DFT results

Al4Sb3As [Pm-3m] by DFT (PBEsol) => highest zone-centre vibration of the computed cell 242.2 cm⁻¹
fcc Cu by DFT (r2SCAN) => electron-phonon coupling constant λ 0.126, electrons' mean free path at 300 K 40.70 nm [measured: electron–phonon coupling constant = 0.08 (femtosecond pump-probe reflectivity)]
NbCoGe [P63mc, #186] by WC => density of states within about 0.2 eV of the Fermi level 0.269 states/eV per atom
Ti4MoV3C4 [R3m, #160] by DFT (PBEsol) => formation energy -0.52 eV/atom
Hf2SiGe [Amm2] by DFT (PBEsol) => longitudinal speed of sound in a polycrystal 4.872 km/s, transverse speed of sound in a polycrystal 2.760 km/s, elastic Debye temperature 354.3 K
BeMg4S3Te2 [R3m, #160] by DFT (r2SCAN) => volume 25.0 Å³/atom
Fr2CdTe2 [Ibam, #72], constrained to the Fr2ZnTe2 lattice by DFT (r2SCAN) => static dielectric constant 7.8
In2Ga3Sb3As2 [R3m] by DFT (r2SCAN) => volume 28.8 Å³/atom
HfSc2Mn3Ge3 [Amm2] by optB88-vdW (remark: doubtful: it includes the strain energy of another functional's geometry) => energy of mixing from ScMnGe and HfMnGe in the P-62m structure -3.774 meV/atom
NbTi [Cmmm, #65] by hybrid DFT (HSE06) => density of states within about 0.2 eV of the Fermi level 1.270 states/eV per atom, mean Fermi velocity 4.205 10⁵ m/s
CsInBr3 [Imm2, #44] by hybrid DFT (HSE06) => calculated smallest direct gap 3.615 eV
NiGaGe [P4/nmm, #129] by hybrid DFT (HSE06) (remark: doubtful: it includes the strain energy of another functional's geometry) => formation energy -0.27 eV/atom